Within HSE06 hybrid DFT, Cl₅NbSTl₂ (I4mm, #107) is found to have an E_f of -1.20 eV per atom. Within DFT (PBEsol), the platinum zinc lead antimonide Pt₃ZnPbSb (P1, #1) is found to have an E_f of -0.32 eV per atom. the lanthanum silver selenide La₅AgSe₈ (I-4, #82) was studied in r2SCAN meta-GGA, where its E_f equals -2.10 eV per atom. the zirconium iridium antimonide Zr₆IrSb₂ (P-62m, #189) was studied in r2SCAN meta-GGA, where its E_f equals -0.80 eV per atom. intermetallic BaAgGa₃ (I4mm, #107) was studied in r2SCAN meta-GGA, where its E_f equals -0.41 eV per atom. Within r2SCAN-L, intermetallic CaAg₅AlGa (Cmcm, #63) (remark: doubtful: it includes the strain energy of another functional's geometry) is found to have an E_f of -0.07 eV per atom. Within r2SCAN meta-GGA, ordered NiVSe₁.₅S₁.₅ (Pm, #6) is found to have an E_f of -0.67 eV per atom. Within DFT (PBEsol), the beryllium thallium lead telluride BeTl₂PbTe₄ (Fmm2, #42) is found to have an E_f of -0.14 eV per atom. Within MACE-MPA-0 (machine-learned potential), the cobalt nickel selenide CoNi₃Se₄ (P-43m, #215) is found to have an E_f of -0.25 eV per atom. Within DFT (PBEsol), HfCuGe (P63/mmc) is found to have an E_f of -0.51 eV per atom. Within DFT (PBEsol), Ag₂HgSe₃SiTe (Cm, #8) is found to have an E_f of -0.18 eV per atom. intermetallic Re₅Ag₃ (Cmm2, #35) was studied in rMS-RPBEl (remark: doubtful: it includes the strain energy of another functional's geometry), where its E_f equals 0.48 eV per atom.